Calculations on Sn_{Pt}× in ScPtNiSn (F-43m, #216) (32-atom supercell, elemental reference states) with MACE-MPA-0 (machine-learned potential) yield a ΔEf of 2.7 eV.

Calculations on Cu_{i}× in InGa6As7 (R3, #146) (28-atom supercell, elemental reference states) with PET-MAD-S 1.6 (machine-learned potential) yield a ΔEf of 1.4 eV.

With GGA-PBEsol, we obtain for V_{Cu}× in TlCuMnSe2 (I-4m2, #119) (25-atom supercell, elemental reference states) (remark: not the ground state) a ΔEf of 0.0 eV.

Calculations on a neutral Ge-on-Sn antisite in Hf2SnGeO8 (Pmmm) (48-atom cell, from the pure elements) with HSE yield a ΔEf of 0.0 eV.

With r²SCAN, we obtain for V_{Sn}× in Sc3SnO (Pm-3m, #221) (35-atom supercell, elemental reference states) a ΔEf of 3.0 eV.

With N12, we obtain for V_{Cu}× in RuCuAl6 (P2/m, #10) (32-atom supercell, elemental reference states) a ΔEf of 0.8 eV.

With r²SCAN+rVV10, we obtain for V_{O}× (next to 3 Cr and 2 Mg) in MgCr2O4 (Cmcm, #63) (42-atom supercell, elemental reference states) (remark: not the ground state) a ΔEf of 5.7 eV.

Calculations on V_{Ag}× (site 1 of 5) in Ag12Zn3Ga (P4/mmm, #123) (32-atom supercell, elemental reference states) with r²SCAN+SOC (remark: doubtful: it includes the strain energy of another functional's geometry) yield a ΔEf of 0.6 eV.

With GGA-PBEsol, we obtain for Pt_{Ni}× (next to 4 Fe, 3 Mn, 4 Ni and 1 Pt) in MnFe2Pt2Ni5 (C2/m, #12) (30-atom supercell, elemental reference states) a ΔEf of -0.3 eV.

With r²SCAN, we obtain for Ta_{W}× (next to 3 Mo, 4 Ta and 1 W) in Ta3W4Mo2 (P-3m1, #164) (36-atom supercell, elemental reference states) a ΔEf of 0.0 eV.

With SOGGA, we obtain for Y_{Mg}× (site 2 of 2) in Mg6YTi (P4/mmm, #123) (32-atom supercell, elemental reference states) (remark: doubtful: it includes the strain energy of another functional's geometry) a ΔEf of 0.0 eV.

With GGA-PBEsol, we obtain for V_{Zn}× in ScPdZn4 (F-43m, #216) (24-atom supercell, elemental reference states) a ΔEf of 0.1 eV.

Calculations on a neutral Ca-on-Au antisite (next to 12 Au) in CaAu7 (Fm-3m) (32-atom cell, Ca-rich) with GGA-PBEsol (remark: doubtful) yield a ΔEf of -2.4 eV.

Calculations on Cd_{Te}× (site 1 of 6) in Cd3Hg2ZnTe6 (Pm, #6) (24-atom supercell, elemental reference states) with GGA-PBEsol yield a ΔEf of 2.1 eV.

With r²SCAN, we obtain for a neutral Kr interstitial in La3PtSi3 (P-1) (28-atom cell, from the pure elements) a ΔEf of 5.1 eV.

With HSE, we obtain for V_{Ge}× (site 4 of 5) in ordered Ge1.25Si1.75C (P1, #1) (32-atom supercell, elemental reference states) (remark: doubtful: it includes the strain energy of another functional's geometry) a ΔEf of 0.5 eV.